| formula | space group | functional | incompressibility [GPa] |
|---|---|---|---|
| FH2K3 | P-3m1, No. 164 | HSE06 hybrid DFT | 19 |
| CoC | Fm-3m | r2SCAN meta-GGA | 327 |
| CuO6Y3 | P-1, No. 2 | SevenNet-l3i5 (machine-learned potential) | 136 |
| Cs2Rb2Ag2PAs | Pm | MACE-MPA-0 (machine-learned potential) | 18 |
| InLaSe2TeZn | Pm, No. 6 | MACE-MPA-0 (machine-learned potential) | 18 |
| Ge4SSe3Sn4Te4 | Pm, No. 6 | PET-OMAD-S (machine-learned potential) | 40 |
| LiRbSTeZn | C2221, No. 20 | MACE-MPA-0 (machine-learned potential) | 21 |
| Cd6SSe4Te | C222, No. 21 | PET-OMat-S (machine-learned potential) | 44 |
| Cs2SnPbSe6 | P1 | PET-OMAD-S (machine-learned potential) | 14 |
| La3SnSb2 | Immm | PET-MAD-S 1.6 (machine-learned potential) | 45 |
| Y2ZrRh3 | P-3m1 | DFT (PBEsol) | 134 |
| Sb2SiZr6 | P-62m, No. 189 | DFT (PBEsol) | 126 |